Computed values

DFT-r2SCAN predicts that CSe2 (P42/mnm) has a me* of 1.29 m_e.
DFT (LDA) gives PbCO3 (Pmmn) (at p = 8 GPa) a me* of 1.23 m_e.
r2SCAN+D3(BJ) gives C4F6 (R-3m) (remark: doubtful) a me* of 8.45 m_e.
DFT-r2SCAN predicts that Zn3InAlS6 (R3) (at the lattice parameters of Zn3InAlSe6) has a me* of 0.23 m_e.
DFT-r2SCAN predicts that Ba2CdAs2 (Ibam) (at the lattice parameters of Ba2MgAs2) has a me* of 0.55 m_e.
DFT-PBEsol predicts that Rb2Pt3S4 (Fmmm) (-3% biaxial strain in the (001) plane) (remark: doubtful) has a me* of 0.82 m_e.
HLE17 predicts that C4H4O2 (P21) has a me* of 2.67 m_e.
DFT-PBEsol gives CdZn5Se4Te2 (P31m) (ε_biax = +0.8% in the (0001) plane) a me* of 0.08 m_e.